DFT results

formula, space group, case, method, remark, result
Te2 W1, "P-6m2, #187", "2D slab, 3 layers", r2SCAN+rVV10, -, mean nearest-neighbour (NN) spacing 2.722 Å; thickness d from the bottommost to the topmost atom 18.06 Å; avg. interlayer spacing 7.231 Å
Eu1 P1 Pd1, "P6_3/mmc, #194", "(11-20)-oriented surface, 6.2 Å film", DFT-PBEsol, -, mean nearest-neighbour (NN) spacing 2.556 Å; slab thickness between the outermost nuclei 4.224 Å; minimum distance between any two atoms 2.337 Å
Hf4ZrFe5, P4/mmm, "(110) surface, 8.8 Å film", DFT-PBEsol, -, mean nearest-neighbour (NN) spacing 2.604 Å; slab thickness between the outermost nuclei 6.792 Å; minimum distance between any two atoms 2.541 Å
Cu5Ge, Cmmm, "(100) surface, 3.6 Å film", DFT (r2SCAN), -, mean nearest-neighbour (NN) spacing 2.464 Å; slab thickness between the outermost nuclei 1.859 Å; minimum distance between any two atoms 2.428 Å
Mn1 Mo1 Nb1 Ta1, "P4mm, #99", "(1 1 0)-oriented surface, 13.2 Å film", DFT (r2SCAN), "doubtful: the cells may be in different spin or electronic states, so their differences needn't come from the stated change", mean nearest-neighbour (NN) spacing 2.623 Å; slab thickness between the outermost nuclei 11.18 Å; minimum distance between any two atoms 2.473 Å
Ru5GeSi4, P4/mmm, "(110) surface, 6.2 Å film", DFT (r2SCAN), -, mean nearest-neighbour (NN) spacing 2.479 Å; slab thickness between the outermost nuclei 4.774 Å; minimum distance between any two atoms 2.447 Å
Ga1 Mg1 Sc1, "Pnma, #62", "(0 0 1)-oriented surface, 4.1 Å film", DFT (r2SCAN), -, mean nearest-neighbour (NN) spacing 2.742 Å; slab thickness between the outermost nuclei 3.528 Å; minimum distance between any two atoms 2.698 Å
AgAl, P4/nmm, "(100) surface, 4.3 Å film", DFT (r2SCAN), -, mean nearest-neighbour (NN) spacing 2.767 Å; slab thickness between the outermost nuclei 2.803 Å; minimum distance between any two atoms 2.728 Å
MgHf4N5, I4/m, "(100) surface, 10.6 Å film", DFT (r2SCAN), -, mean nearest-neighbour (NN) spacing 2.159 Å; slab thickness between the outermost nuclei 9.940 Å; minimum distance between any two atoms 2.043 Å
La1 Rb1 S2, "R-3m, #166", "(11-20)-oriented surface, 4.3 Å film", hybrid DFT (HSE06), -, mean nearest-neighbour (NN) spacing 2.845 Å; slab thickness between the outermost nuclei 2.413 Å; minimum distance between any two atoms 2.693 Å
Ba2 Bi2 Cd1, "Cmc2_1, #36", "(1 0 0)-oriented surface, 5.0 Å film", hybrid DFT (HSE06), -, mean nearest-neighbour (NN) spacing 3.078 Å; slab thickness between the outermost nuclei 7.538 Å; minimum distance between any two atoms 2.887 Å
Ga4 N1 P2 Sb1, "P3m1, #156", "(11-20)-oriented surface, 9.5 Å film", DFT (r2SCAN), -, mean nearest-neighbour (NN) spacing 2.207 Å; slab thickness between the outermost nuclei 9.271 Å; minimum distance between any two atoms 1.837 Å
Mo1 O6 Sn2, "P4_2/mnm, #136", "(0 0 1)-oriented surface, 4.9 Å film", DFT (r2SCAN), -, mean nearest-neighbour (NN) spacing 1.944 Å; slab thickness between the outermost nuclei 3.115 Å; minimum distance between any two atoms 1.880 Å
Ca2 Cd1 O3, "P-3m1, #164", "(10-10)-oriented surface, 5.9 Å film", hybrid DFT (HSE06), -, mean nearest-neighbour (NN) spacing 2.172 Å; slab thickness between the outermost nuclei 5.424 Å; minimum distance between any two atoms 2.119 Å
Ba2Pt3, Cmce, "(110) surface, 9.7 Å film", DFT (r2SCAN), -, mean nearest-neighbour (NN) spacing 2.816 Å; slab thickness between the outermost nuclei 8.932 Å; minimum distance between any two atoms 2.618 Å
Hf1 Ni1 Si2 Ti1, "I-4m2, #119", "(1 0 0)-oriented surface, 9.5 Å film", DFT (r2SCAN), -, mean nearest-neighbour (NN) spacing 2.450 Å; slab thickness between the outermost nuclei 8.278 Å; minimum distance between any two atoms 2.231 Å
Au1 Mg1 Zn2, "I-4m2, #119", "(1 0 0)-oriented surface, 12.2 Å film", DFT (r2SCAN), -, mean nearest-neighbour (NN) spacing 2.732 Å; slab thickness between the outermost nuclei 10.49 Å; minimum distance between any two atoms 2.685 Å
Ag2 Ra1 Se4 Sn1, "I222, #23", "(1 0 0)-oriented surface, 10.5 Å film", hybrid DFT (HSE06), -, mean nearest-neighbour (NN) spacing 2.692 Å; slab thickness between the outermost nuclei 10.16 Å; minimum distance between any two atoms 2.532 Å
Mn2 Ni4 Zn3, "C2/m, #12", "(0 0 1)-oriented surface, 7.4 Å film", DFT-PBEsol, -, mean nearest-neighbour (NN) spacing 2.430 Å; slab thickness between the outermost nuclei 6.350 Å; minimum distance between any two atoms 2.404 Å
CaC12, P6/mmm, "sheet, 2 layers", r2SCAN+D3(BJ), -, mean nearest-neighbour (NN) spacing 1.525 Å; thickness d from the bottommost to the topmost atom 12.23 Å; avg. interlayer spacing 7.691 Å
K1 Tl1, "P6_3/mmc, #194", "(10-10)-oriented surface, 13.9 Å film", DFT (r2SCAN), -, mean nearest-neighbour (NN) spacing 3.397 Å; slab thickness between the outermost nuclei 12.65 Å; minimum distance between any two atoms 3.095 Å
B2 Ba1 Ir1 Rh1, "I-4m2, #119", "(1 0 0)-oriented surface, 5.8 Å film", DFT (r2SCAN), -, mean nearest-neighbour (NN) spacing 2.248 Å; slab thickness between the outermost nuclei 4.639 Å; minimum distance between any two atoms 1.978 Å
N1 Ta1 V2, "C2/m, #12", "(0 0 1)-oriented surface, 8.4 Å film", DFT-PBEsol, -, mean nearest-neighbour (NN) spacing 1.956 Å; slab thickness between the outermost nuclei 7.473 Å; minimum distance between any two atoms 1.832 Å
A15 Fe, -, "(0 0 1)-oriented surface, 11.6 Å film", DFT (r2SCAN), -, mean nearest-neighbour (NN) spacing 2.333 Å; slab thickness between the outermost nuclei 11.46 Å; minimum distance between any two atoms 2.254 Å
ordered Hf0.25Zr0.75S2, "R-3m, #166", "2D slab, 3 layers", HSE06+D3, -, mean nearest-neighbour (NN) spacing 2.543 Å; thickness d from the bottommost to the topmost atom 15.22 Å; avg. interlayer spacing 6.167 Å
Al2 Ba1 Sn2, "I4/mmm, #139", "(1 0 0)-oriented surface, 7.0 Å film", DFT-PBEsol, -, mean nearest-neighbour (NN) spacing 2.956 Å; slab thickness between the outermost nuclei 4.897 Å; minimum distance between any two atoms 2.775 Å
ordered In0.5Al0.5As0.5Sb0.5, "R3m, #160", "(11-20)-oriented surface, 8.6 Å film", hybrid DFT (HSE06), -, mean nearest-neighbour (NN) spacing 2.599 Å; slab thickness between the outermost nuclei 7.707 Å; minimum distance between any two atoms 2.454 Å
Cu1 Ge2 Pt3 Sc3, "P-62m, #189", "(10-10)-oriented surface, 17.0 Å film", DFT (r2SCAN), -, mean nearest-neighbour (NN) spacing 2.567 Å; slab thickness between the outermost nuclei 15.86 Å; minimum distance between any two atoms 2.501 Å
Ca3Al2Si2, Immm, "(010) surface, 4.5 Å film", DFT (r2SCAN), -, mean nearest-neighbour (NN) spacing 2.659 Å; slab thickness between the outermost nuclei 2.935 Å; minimum distance between any two atoms 2.447 Å
Ta4TiC5, Immm, "(010) surface, 6.6 Å film", DFT (r2SCAN), -, mean nearest-neighbour (NN) spacing 2.153 Å; slab thickness between the outermost nuclei 4.613 Å; minimum distance between any two atoms 2.071 Å
Nb5 Ta4 Ti1, "P4/mmm, #123", "(1 1 0)-oriented surface, 9.3 Å film", DFT (r2SCAN), -, mean nearest-neighbour (NN) spacing 2.740 Å; slab thickness between the outermost nuclei 6.851 Å; minimum distance between any two atoms 2.707 Å
Al1 Mg1 Rh2, "P4/mmm, #123", "(1 1 0)-oriented surface, 10.6 Å film", DFT (r2SCAN), -, mean nearest-neighbour (NN) spacing 2.561 Å; slab thickness between the outermost nuclei 8.799 Å; minimum distance between any two atoms 2.510 Å